DFT results

According to HSE06, Li2Fe2Cl7 (C2/m) has a maximum magnitude of the atomic-sphere moment μ(Fe) of 3.74 μB and a maximum magnitude of the atomic-sphere moment μ(Cl) of 0.14 μB. According to HSE06, monoclinic Cu2O8Pd3 (C2/m, #12) has a maximum magnitude of the atomic-sphere moment μ(Cu) of 0.76 μB. According to HSE06, triclinic Ag2Cl8RbTh (P-1, #2) has a maximum magnitude of the atomic-sphere moment μ(Ag) of 0.15 μB. According to HSE06, monoclinic CaNbO6Sr2 (C2/m, #12) has a maximum magnitude of the atomic-sphere moment μ(O) of 0.26 μB. According to HSE06, monoclinic niobium(IV) oxide (P21/c, #14) has a maximum magnitude of the atomic-sphere moment μ(Nb) of 0.40 μB. According to HSE06, orthorhombic CuInO5P (Pnma, #62) has a maximum magnitude of the atomic-sphere moment μ(Cu) of 0.76 μB. At the HSE06 level, monoclinic NiO6PdY2 (P21/c, #14) shows a maximum magnitude of the atomic-sphere moment μ(Ni) of 1.66 μB. According to HSE06, MoSbO5 (P21/c) has a maximum magnitude of the atomic-sphere moment μ(Mo) of 0.47 μB. At the HSE06 level, triclinic F2LiMnO8P2V (P1, #1) shows a maximum magnitude of the atomic-sphere moment μ(Mn) of 3.34 μB and a maximum magnitude of the atomic-sphere moment μ(V) of 0.77 μB. According to HSE06, monoclinic Br4CuLi2 (C2/m, #12) has a maximum magnitude of the atomic-sphere moment μ(Cu) of 0.58 μB. According to HSE06, monoclinic CrMn2O12P3 (C2/c, #15) has a maximum magnitude of the atomic-sphere moment μ(Mn) of 3.26 μB and a maximum magnitude of the atomic-sphere moment μ(Cr) of 2.51 μB. At the HSE06 level, monoclinic CeCoO4Rb (P21/m, #11) shows a maximum magnitude of the atomic-sphere moment μ(Co) of 2.77 μB and a maximum magnitude of the atomic-sphere moment μ(O) of 0.29 μB. At the HSE06 level, trigonal AgCl6CsNi (P312, #149) shows a maximum magnitude of the atomic-sphere moment μ(Ni) of 1.69 μB, a maximum magnitude of the atomic-sphere moment μ(Ag) of 0.63 μB and a maximum magnitude of the atomic-sphere moment μ(Cl) of 0.23 μB. According to HSE06, tetragonal CrErO4 (I4122, #98) (remark: 4f moments left out) has a maximum magnitude of the atomic-sphere moment μ(Cr) of 0.79 μB. At the HSE06 level, Ba2SrBiO6 (P21/c) shows a maximum magnitude of the atomic-sphere moment μ(O) of 0.26 μB. At the HSE06 level, monoclinic vanadium(III) metaphosphate (Cc, #9) shows a maximum magnitude of the atomic-sphere moment μ(V) of 1.56 μB.